{"compound": "MgAl2O4", "space_group": "Fd-3m", "system": "cleavage on the (311) plane, spinel structure, a cut that shares one atomic plane's atoms between the two sides, with O outermost on both sides", "method": "r²SCAN", "remark": "this cut was chosen for its relaxed work, and a flat one may break fewer bonds", "rigid decohesion energy at an opening of 0.15 Å [J/m^2]": 0.199, "rigid decohesion energy at an opening of 0.3 Å [J/m^2]": 0.651, "rigid decohesion energy at an opening of 0.45 Å [J/m^2]": 1.210, "rigid decohesion energy at an opening of 0.51 Å [J/m^2]": 1.443, "rigid decohesion energy at an opening of 0.6 Å [J/m^2]": 1.792, "rigid decohesion energy at an opening of 0.8 Å [J/m^2]": 2.529}
{"compound": "CF₂ on the bare cobalt (0001) surface", "system": "coverage 1.19 per nm², reacted: split into CF (on Co) and F (on Co), 1 C-F bond opened", "method": "vdW-DF2", "remark": "the same calculation in r2SCAN+rVV10 missed its lab check; other products may be lower", "reactive adsorption energy relative to the gas-phase molecule (negative = exothermic) [eV]": -2.93}
{"compound": "h-boron nitride", "system": "N-site C, at the measured lattice, charge -1, atom: N with 3 B at 1.42 to 1.47 Å, 2.5 Å from the defect", "method": "r²SCAN", "QTAIM atomic charge of N in the ground state [e]": -2.22, "Bader charge difference Δq of N (defective minus pristine crystal) [e]": 0.00}
{"compound": "wurtzite GaN with Gd on 16.7% of the cation sites", "system": "(0001) film at +1% biaxial strain, one quasi-random Ga40Gd8N48 cell", "method": "PBEsol", "remark": "the same calculation in HSE06 missed its lab check; 4f levels left out", "computed energy gap (counting any defect levels) [eV]": 1.71}
{"compound": "isolated neutral Sc–Bi atom pair", "system": "spin-polarized (unrestricted), lowest state found", "method": "scalar-relativistic PBE0", "remark": "unlike r2SCAN's", "net number of unpaired electrons at 1.6 Å": 0.00}
{"compound": "near-interface V_O, a-Al₂O₃ on bixbyite In₂O₃(001)", "system": "2.5 Å into the bixbyite In2O3 from interface 2, total charge 0, reaction: the O vacancy + H2 → 2 H on its cations", "method": "r2SCAN+rVV10", "remark": "one path at one site in one model; not checked against measurements", "forward reaction barrier [eV]": 0.32, "backward barrier [eV]": 1.26, "reaction energy ΔEr (EFS − EIS) [eV]": -0.94}
{"compound": "amorphous In-Ga-Zn oxide (In:Ga:Zn = 1:1:2)", "system": "11 O atoms (those within 4 Å of the defect) at an O vacancy (charge +2; the missing O was bonded to 2 In and 2 Zn; nearest metals Zn at 2.1 Å, In at 2.1 Å, In at 2.5 Å, Zn at 2.7 Å and Zn at 3.3 Å)", "method": "r²SCAN", "remark": "not checked against measurements; a learned potential made the glass; without the cell's charged background, about 0.2 eV higher per unit of positive charge", "average O 1s XPS binding-energy shift (initial-state approximation, referenced to the same atoms without the defect) [eV]": 0.21}
{"compound": "quartz (silica)", "space_group": "P3₂21, no. 154", "system": "Si-site Fe, charge 0, spin 2, about C2 symmetry, nucleus: O with 2 Si at 1.61 Å, 4.03 Å from the atom with the most spin, mean of 2 alike", "method": "r2SCAN on HSE06 geometries", "quadrupolar coupling constant χ of oxygen-17 [MHz]": -4.92, "site spin magnetisation (Voronoi-cell integration) [electrons]": 0.008}
{"compound": "gaseous VI2⁺", "system": "triplet, cation of: vanadium diiodide", "method": "ωB97M-V//ωB97X-D3(BJ)", "relative electronic energy of the quintet state (triplet = 0) [eV]": 0.28}
{"compound": "the gas-phase silylation GaF3 + SiH4 → Ga(SiH3)F2 + HF", "method": "transition-state theory with Eckart tunneling on ωB97M-V//ωB97X-D3(BJ)", "remark": "not checked against measurements", "log₁₀ reaction probability per collision (100 °C, high-pressure limit)": -19.0, "log₁₀ reaction probability per collision (200 °C, high-pressure limit)": -15.7, "log₁₀ reaction probability per collision (300 °C, high-pressure limit)": -13.4, "log₁₀ reaction probability per collision (400 °C, high-pressure limit)": -11.8}
{"compound": "addition reaction WOF₄ + N₂H₄ → W(NH₂NH)(OH)F₄ in the gas phase", "method": "transition-state theory with Eckart tunneling on ωB97M-V//ωB97X-D3(BJ)", "remark": "not checked against measurements; may be far slower at low pressure", "log₁₀[k∞(100 °C)/(cm³ molec⁻¹ s⁻¹)]": -20.9, "log₁₀[k∞(200 °C)/(cm³ molec⁻¹ s⁻¹)]": -19.8, "log₁₀[k∞(300 °C)/(cm³ molec⁻¹ s⁻¹)]": -19.0, "log₁₀[k∞(400 °C)/(cm³ molec⁻¹ s⁻¹)]": -18.3}
{"compound": "hydrogen-terminated silicon (111) surface (one H per topmost atom) after uptake of 3.5 HCl per square nanometer", "system": "recoil ejection of SiCl3 from the surface, 1.15 nm² cell, 0 K, initial velocity along the outward normal given to the whole SiCl₃ unit, which is anchored by 1 Si-Si bond and whose Si sits 1.10 Å below the top atom", "method": "RPBE on r2SCAN geometries", "remark": "the same calculation in r2SCAN missed its lab check on differences between elements' cohesive energies", "ΔE for removal of neutral SiCl₃ to infinity (all atoms frozen) [eV]": 2.17}
{"compound": "the reaction CH3C(CH3)N* → CH3C(CH2)N* + H* on Mo(111)", "method": "optB88-vdW//rev-vdW-DF2", "remark": "the same calculation in rev-vdW-DF2 missed its lab check", "energy barrier for the surface reaction from the adsorbed initial state [eV]": 0.45}
{"compound": "a-In-Ga-O (cation ratio In:Ga = 1:2)", "system": "O atom (neighbours In at 2.08 Å (which has 5 O), In at 2.13 Å (4 O), In at 2.23 Å (6 O); 3.17 Å from the defect) at an O vacancy (charge +1; the missing O was bonded to 1 In and 2 Ga; nearest metals Ga at 1.7 Å, In at 2.1 Å, Ga at 2.5 Å, In at 3.1 Å and Ga at 3.6 Å)", "method": "r²SCAN", "remark": "a learned potential made the glass; this form is never the stable one in HSE06", "s contribution to the local spin moment in the PAW sphere [electrons]": 0.003, "np↑ − np↓ within the atomic PAW sphere [electrons]": 0.047}
{"compound": "D022 VNi3", "space_group": "I4/mmm", "method": "RPBE + Boltzmann transport with electron-phonon scattering", "remark": "the same calculation in r2SCAN missed its lab check", "electrical resistivity due to phonon scattering at 295 K, current along a [μΩ-cm]": 15.8, "ρph along the c axis at 295 K [μΩ-cm]": 15.5, "295 K lattice-scattering resistivity ρph (harmonic mean over the three principal axes) [μΩ-cm]": 15.7, "electron mean free path λ at 295 K, from the ρλ product and the phonon-limited resistivity [nm]": 7.77}
{"compound": "hydrogenated amorphous SiC with 42 atomic percent hydrogen (simulated as Si₄₀C₄₄H₆₀)", "system": "reaction Si-H + H2O → Si-OH + H2 of one molecule with one Si-H bond, at one 1.49 Å bond picked for a low transition state, with the attacked Si bonded to H at 1.49, C at 1.85, C at 1.93 and C at 1.97 Å, and the leaving H to 1 Si, at the transition state", "method": "r2SCAN+rVV10", "remark": "the glass is a bond-switching model", "partial charge of the attacked silicon from Bader analysis [e]": 2.74, "q_Bader(leaving H) [e]": -0.52, "atoms-in-molecules (AIM) net charge of the molecule's oxygen [e]": -1.30, "Bader charge on the transferred H atom [e]": 0.44}